crystal	space group	system	functional	D(E) averaged from about 0.2 eV below to about 0.2 eV above E_F [states/eV per atom]
LiMoC2	R-3m	(11-20) surface, 6.1 Å film	DFT (r2SCAN)	0.190